First-principles data

Formula	System	Method	Remark	Stable charge with the Fermi level at the VBM of monoclinic HfO2 [e]	Stable charge with the Fermi level at the CBM of monoclinic HfO2 [e]
O vacancy with 2 N in place of 2 O beside it near the interface of monoclinic HfO2(001) on amorphous SiO2	0.7 Å into the monoclinic HfO2 from interface 1	TASK	one site in one model; shallow levels aren't counted; involves a charge at which two N have bonded as N2 or its anion; the defect moves or rebonds away from this site; a nearby site is lower; a lower state of another sort isn't counted; includes a wider rearrangement of the stack; a more oxidized form may be more stable	6	-2